First-principles data

We ran HSE06+SOC on valence-band holes in PbSr2O4 (space group No. 55) and found that its Seebeck coefficient α for a doping density of 1e+18/cm³ at room temperature is 673 uV/K, its Seebeck coefficient α for a doping density of 1e+19/cm³ at room temperature is 475 uV/K, its Seebeck coefficient α for a doping density of 1e+20/cm³ at room temperature is 282 uV/K and its Seebeck coefficient α for a doping density of 1e+21/cm³ at room temperature is 111 uV/K.